Simulation summary

LDA gives Hf₀.₅Zr₀.₅O₂:(Sc,F) in the polar Pca2₁ phase, 3.12% cation-site Sc and 1.56% anion-site F (zero stress, one Zr₁₆Hf₁₅ScO₆₃F special quasirandom structure (SQS)) (remark: not checked against measurements) a B_VRH of 230 GPa and a modulus of rigidity (Hill average) of 114 GPa. G0W0@ωB97X-D3(BJ)//ωB97X-D3(BJ) gives gaseous Si(OMe)3(OCH2CF3) (name: trimethoxy(2,2,2-trifluoroethoxy)silane) (remark: not checked against measurements) a binding energy of the occupied level numbered 21 from the HOMO, degenerate sets counted once of 20.2 eV, a binding energy of the occupied level numbered 22 from the HOMO, degenerate sets counted once of 22.4 eV, a binding energy of the occupied level numbered 23 from the HOMO, degenerate sets counted once of 22.6 eV, a binding energy of the occupied level numbered 24 from the HOMO, degenerate sets counted once of 23.1 eV, a binding energy of the occupied level numbered 25 from the HOMO, degenerate sets counted once of 25.1 eV and a binding energy of the occupied level numbered 26 from the HOMO, degenerate sets counted once of 31.4 eV. r2SCAN predicts that the Σ17(530)[001] STGB in diamond-cubic Ge (remark: not checked against measurements) has a grain boundary formation energy of 0.554 J m-2 and a volume expansion per unit grain boundary area of 0.07 Å. PBEsol + Landauer transport predicts that a symmetric Σ9 (221)[11̄0] tilt boundary with W-for-Ru substitution in RuAl (CsCl prototype) (solute coverage of 3.75 nm⁻²) (remark: the same calculation in r2SCAN missed its lab check on pure metals' clean boundaries; may not be converged) has an excess specific resistance relative to the clean boundary of 0.855 fΩ m², a specific resistance of 1.67 fΩ m², a mean reflection coefficient for electrons of 69.8 % and a G/A (Landauer) of 0.4168 ×10¹⁵ S/m². PBE0-D3(BJ)//ωB97X-D3(BJ) gives the gas-phase dissociative electron attachment e⁻ + MgCpCl → MgCl + Cp⁻ (remark: not checked against measurements) a thermodynamic threshold (T = 0 K) of 1.74 eV. r2SCAN ΔSCF on r2SCAN+rVV10 geometries predicts that a surface Si atom (bonded to 3 Si, and to Cl of the adsorbate; 2.7 Å below the adsorbate-free surface's top heavy atom) beside reacted ClF3 (split into Cl (on Si), 2 × F (on Si) and Cl2FSi (with Cl2Si from the slab, with no bond to the surface)) on Si(111) surface with each outermost Si atom capped by one Cl atom (adsorbed at a surface density of 0.87 × 10¹⁴ per cm²) (remark: other products may be lower) has a Si 2p3/2 BE (vs. E_vac of the adsorbate-free surface, one-point calibration to experiment) of 105.79 eV, a Si 2p3/2 core-level shift with respect to the substrate line of 0.73 eV, a ΔBE_initial(Si 2p3/2) vs. substrate peak of 0.57 eV and a final-state relaxation term in BE(Si 2p3/2) − BE(substrate Si 2p3/2) of 0.16 eV. PBEsol ΔSCF on HSE06 geometries gives a Ga atom (bonded to 1 O at 1.82 Å and 3 As at 2.50 to 2.61 Å; bonded to the added O; 2.5 Å into the In0.5Ga0.5As from the interface) at an As dangling bond (backed by one As, one Ga and one In) with O in place of the As (charge -2; 1.6 Å into the In0.5Ga0.5As from the interface) in a stack of Al₂O₃ on arsenic-terminated (001) In₀.₅Ga₀.₅As (remark: atoms' shifts narrowly missed their lab check; one small model of the interface; the alloy is an ordered stand-in; includes a wider rearrangement of the stack) a Ga 2p XPS chemical shift relative to the average binding energy inside defect-free In₀.₅Ga₀.₅As of -0.68 eV, a Ga 2p binding energy shift due to initial-state effects, relative to the line averaged over the In₀.₅Ga₀.₅As interior before the defect is introduced of -0.99 eV and a contribution of final-state effects to the gallium 2p XPS peak shift from the mean position inside the In₀.₅Ga₀.₅As without the defect of 0.31 eV. PBEsol predicts that zinc and zirconium co-doped zinc blende Al₀.₇₅Sc₀.₂₅N, 2.08 at.% Zn and 2.08 at.% Zr on the cation sublattice (zero stress, one Al₃₄Sc₁₂ZrZnN₄₈ special quasirandom structure (SQS)) (remark: not checked against measurements) has an a-axis lattice parameter of 4.510 Å. TASK on r2SCAN geometries predicts that wurtzite CdS (P63mc) with Al on 1.39% of the Cd sites (2.8×10²⁰ cm⁻³) (periodic array of neutral dopants, at the undoped r2SCAN+rVV10 lattice, no spin-orbit coupling) (remark: not checked against measurements) has a doping-induced shift of the lowest sublevel of the split valence band edge of -0.275 eV, a spectral weight of the lowest sublevel of the split valence band edge of 10 %, a doping-induced shift of the second-lowest VBM-derived level of 0.001 eV and a SW of the 2nd-lowest VBM sublevel of 87 %. r2SCAN ΔSCF on r2SCAN+rVV10 geometries gives a C atom (in a molecule with no bond to the surface; bonded to H, 2 C and Co; one of 5 alike) of intact adsorbed CoCp(CO)2 on a-InGaZnO₄ with OH coverage of 6.9 nm⁻² (adsorbed at a surface density of 0.86 × 10¹⁴ per cm²) (remark: not checked against measurements; one small patch, and a learned potential made the glass; the surface is metastable, as it has a lower form) a core-level C 1s binding-energy shift (relative to C bonded to H, 2 C and Co in gaseous CoCp(CO)2) of -0.59 eV, an initial-state part of the C 1s shift (relative to C bonded to H, 2 C and Co in gaseous CoCp(CO)2) of 0.28 eV and a final-state (screening) part of the C 1s shift (relative to C bonded to H, 2 C and Co in gaseous CoCp(CO)2) of -0.87 eV. r2SCAN gives a free-standing 1.09 nm thick (112) film of NbP (I41md) (10 atomic layers, unlike faces with the top one Nb-terminated, with 3.4 O atoms/nm² adsorbed in an ordered layer on the top face, 300 K, current along [1-10], by projection on atomic spheres) a relative contribution of adsorbed oxygen to the ballistic conductance of 1.4 %, a fraction of the ballistic conductance carried by layer 1 from the top (Nb) of 18.2 %, a fraction of the ballistic conductance carried by layer 2 from the top (P) of 1.5 %, a fraction of the ballistic conductance carried by layer 3 from the top (Nb) of 13.6 %, a fraction of the ballistic conductance carried by layer 4 from the top (P) of 0.8 % and a fraction of the ballistic conductance carried by layer 5 from the top (Nb) of 10.9 %. ωB97M-V//ωB97X-D3(BJ) predicts that the gas-phase reaction W(CH₃)₆ + HCl → W(CH₃)₅Cl + CH₄ (remark: this method missed its lab check on activation energies) has a ΔH‡(298 K) relative to separated reactants on the singlet surface of 29.5 kJ/mol.